DFT results

DFT-r2SCAN gives the (10-10) facet of Mo2Zn (P-3m1) (15.3 Å slab) a surface energy of 3.17 J/m2.
rVV10 predicts that diindium pentatelluride (In2Te5) (C2/m) (remark: doubtful) has a hole mass (harmonic mean over directions) of 0.512 m_e.
DFT-r2SCAN predicts that a neutral Sn vacancy (site 5 of 5) in La3ScSn12 (P4/mmm) (32-atom cell) has a mean outward shift of the defect site's first shell of neighbours of -0.044 Å and a largest shift of a host atom of 0.233 Å.
r2SCAN+D3(BJ) gives an ultrathin sheet of AgCoCl3 (Cmc2_1) (2 ML) (remark: not the ground state) an electron affinity of 5.12 eV.
DFT-r2SCAN gives an ultrathin sheet of CoO8Cl2 (R-3) (2 ML) a largest spin moment on one atom of 2.710 μB.
DFT-r2SCAN gives ordered Hf0.8Zr0.2C (I4/mmm) a density of states within about 0.2 eV of the Fermi level of 0.116 states/eV per atom.
DFT-PBEsol gives a gold-for-iridium substitution (Au(Ir)) (next to 4 Ir, 6 Ta and 2 W) in Ta3WIr4 (Pmmm) (site fraction 1/16) a density of states within about 0.4 eV of the Fermi level of 0.625 states/eV per atom.
MS-B86bl predicts that a sheet of Hf2TiS2Se4 has an electron affinity of 5.15 eV.